Computed values

amorphous oxide with a metal composition of In:Ga:Zn = 1:1:4, O atom (bonded to 1 Ga and 3 Zn; to 1 Ga and 2 Zn without the defect; 3.07 Å from the defect) at an O vacancy (charge 0; the missing O was bonded to 1 In, 1 Ga and 1 Zn; nearest metals Ga at 1.4 Å, Zn at 1.5 Å, In at 2.8 Å, Ga at 3.3 Å and Zn at 3.5 Å) | r2SCAN (remark: such values missed their lab check; a learned potential made the glass) | C_Q (e²qQ/h) of ¹⁷O: 2.14 MHz | asymmetry η_Q of the quadrupole coupling tensor: 0.25
amorphous InGaZnO₄, O atom (bonded to 1 In, 2 Ga and 1 Zn; 3.21 Å from the defect) at interstitial H (charge -1; as H on metal; nearest metals Ga at 1.7 Å, Zn at 1.7 Å, Zn at 2.8 Å, Ga at 3.1 Å and Zn at 3.2 Å) | LAK on r2SCAN geometries (remark: such values missed their lab check; a learned potential made the glass; usually not the lowest form at this charge) | C_Q (e²qQ/h) of ¹⁷O: -2.29 MHz